Calculated properties

compound & system & functional & remark & mean length of the stretching bonds [Å] \\
\hline
α-cristobalite SiO$_2$(101) with a single-silanol density of 4.9 nm⁻² & band of the O-H stretch of weakly hydrogen-bonded OH bonded to Si (the lower in wavenumber of 2 such; one mode per cell) at the reacting site after the step Sn-O-H* + HfCl4 → Sn-O-HfCl3* + HCl (earlier: SnCl4 binds at O-H and loses Cl as HCl, then H2O replaces the grafted group's Cl with OH, releasing HCl (three times)), supercell cross-section 1.6 nm² & PBEsol & the product may have lower forms & 0.981 \\